| Formula | System | Functional | Remark | Result |
|---|---|---|---|---|
| reaction Co(tmeda)Cl2(g) + 2/3 BH3(g) → Co(s) + CH3N(CH3)CHCHN(CH3)CH3(g) + 2/3 BCl3(g) + 2 H2(g) | tmeda: tetramethylethylenediamine | ωB97M-V with measured sublimation enthalpies | this method missed its lab check | ΔH(298 K) of reaction 0.84 eV |
| freestanding Hf0.5Zr0.5O2 membrane with (110) faces and 6 cation layers, derived from the tetragonal P42/nmc polymorph | indexing cell 3.6 × 3.6 × 5.2 Å, alternate-plane Hf/Zr order, substitution per face: 1 × (2 Cl for one O) per 26 Å² | r²SCAN+rVV10 | not checked against measurements; the film left that phase as it relaxed, and what it became depends on the search; the bare film is only metastable | total-energy change per oxygen atom of the bare film replaced by 2 Cl, with uptake of HCl and release of H2O (exothermic if negative) -2.060 eV |
| Al(hfac)(CH3)2* → Al(CH3)2* + hfac* over Rh(211) | hfac: hexafluoroacetylacetonate | optB88-vdW//rev-vdW-DF2 | this method puts whole depositions too far uphill | surface reaction energy ΔE, each adsorbate in its own cell 0.29 eV |
| the reaction EtCpH* → (EtCp)* + H* on Ni/Si-terminated NiSi(111) precovered with 1.9 (EtCp) per nm² | 1.54 nm² cell, EtCpH: 1-ethylcyclopentadiene | RPBE//rev-vdW-DF2 | the clean surface's cell may differ in width | ΔE_TS relative to the clean surface (gas-phase reference for both) 0.45 eV |